First-principles data

GW (G0W0 from PBE) gives SrLa2TiO6 in R-3 (cell parameters taken from CaLa2TiO6) a calculated band gap of 5.4 eV.

HSE06 gives Cs3RbPd2Te2Se2 in P1 a calculated band gap of 1.5 eV.

WC predicts that Ba2SeH2 in I4/mmm (under biaxial strain of -1% in the (100) plane) has a calculated band gap of 1.9 eV.

LDA (VWN) predicts that Ta2WRu in Fm-3m has a calculated band gap of 0.0 eV.

HISS predicts that Cs2K3LiF6 in C2 has a calculated band gap of 8.3 eV.

GW (G0W0 from HSE06) gives In2GaN3 in P-3m1 a calculated band gap of 1.5 eV.

HSE06 gives Cs2AgInCl6 double perovskite in Fm-3m a calculated band gap of 2.4 eV.

HSE06 gives AlB2N3 in Imm2 a calculated band gap of 4.4 eV.

HSE06@PBE gives Cs2TeI3Cl3 in Fmm2 a calculated band gap of 2.3 eV.

HISS gives Ga2CO in P-4m2 a calculated band gap of 2.3 eV.

HSE06 gives Cs2KCo3Se6 in C2/m (under biaxial strain of -2.4% in the (100) plane) a calculated band gap of 1.4 eV.

HSE06 predicts that AuGaSe2 in I-42m has a calculated band gap of 2.1 eV.

HSE12s gives MnFe2Ni in I4/mmm a calculated band gap of 0.0 eV.

In experiments on unstrained BAs (cubic, F-43m), the band gap is 1.81 eV. HSE06 gives cubic BAs in F-43m (under uniaxial strain of +0.8% in the [110] direction) a calculated band gap of 1.8 eV.

r²SCAN predicts that V3Ag2 in I4/mmm has a calculated band gap of 0.0 eV.

HSE06 predicts that Al5As2Bi3 in R3m has a calculated band gap of 0.3 eV.